DFT results

With BEEF-vdW on rescaled rev-vdW-DF2 geometries, we obtain for Al/Sc-terminated Al3Sc(111) with N in a subsurface interstitial position (least strongly bound atom of the N adlayer (4.6 nm⁻², 4 per cell), lowest-energy site at a depth of 2.15 to 4.3 Å, other adatoms remaining on the surface) (remark: the same calculation in rev-vdW-DF2 missed its lab check on pure metals) an energy relative to the adsorbed state N* of 0.65 eV.
Calculations on subsurface interstitial N under the Ni/Si-terminated NiSi(111) surface (axes b < a < c, the most weakly bound atom of an adsorbed layer of 5.2 N atoms/nm² (4 per cell), with the others left on the surface, most stable site up to 2.15 Å deep) with r²SCAN+rVV10 on rescaled rev-vdW-DF2 geometries (remark: the same calculation in rev-vdW-DF2 missed its lab check on pure metals; the layer reconstructs the surface, and other reconstructions may be lower) yield an energy relative to the adsorbed state N* of 1.87 eV.
With BEEF-vdW on rescaled rev-vdW-DF2 geometries, we obtain for interstitial N in the subsurface of Al-terminated θ-CuAl2(001) (least strongly bound atom of the N adlayer (5.5 nm⁻², 4 per cell), lowest-energy site at a depth of 2.15 to 4.3 Å, other adatoms remaining on the surface) (remark: the same calculation in rev-vdW-DF2 missed its lab check on pure metals) an energy relative to the adsorbed state N* of 0.72 eV.